Calculated properties

r²SCAN+rVV10 gives Cd3Te2S (P3m1) a density of 5.54 g/cm³, an energy relative to competing phases of 45 meV/atom and a cohesive energy (E_coh) of 2.57 eV atom⁻¹.
r2SCAN meta-GGA gives HfAl4C4 (P-3m1) a density of 5.29 g/cm³, an energy relative to competing phases of 12 meV/atom, a cohesive energy (E_coh) of 6.09 eV atom⁻¹ and a density of states at the Fermi level of 0.12 per eV per atom.
r²SCAN+rVV10 predicts that PdK2As2 (Cmcm, orthorhombic) has a density of 4.05 g/cm³, an energy relative to competing phases of -68 meV/atom and a cohesive energy (E_coh) of 3.09 eV atom⁻¹.
r2SCAN meta-GGA gives Be2MgSe3 (Cc, monoclinic) a density of 3.88 g/cm³, an energy relative to competing phases of 51 meV/atom and a cohesive energy (E_coh) of 3.88 eV atom⁻¹.
r2SCAN meta-GGA gives MnZrSi2 (Immm, orthorhombic) a density of 5.67 g/cm³, an energy relative to competing phases of 8 meV/atom, a cohesive energy (E_coh) of 5.21 eV atom⁻¹ and a density of states at the Fermi level of 0.36 per eV per atom.
r2SCAN meta-GGA gives Ni4Zr3Sb4 (I-42m, tetragonal) a density of 7.47 g/cm³, an energy relative to competing phases of -72 meV/atom and a cohesive energy (E_coh) of 4.90 eV atom⁻¹.
r2SCAN meta-GGA gives CaCo5P3 (Cmcm) a density of 6.23 g/cm³, an energy relative to competing phases of 31 meV/atom, a cohesive energy (E_coh) of 4.60 eV atom⁻¹ and a density of states at the Fermi level of 0.34 per eV per atom.
r²SCAN+rVV10 gives L10 GaTi a density of 6.38 g/cm³, a cohesive energy (E_coh) of 4.52 eV atom⁻¹ and a density of states at the Fermi level of 0.604 per eV per atom.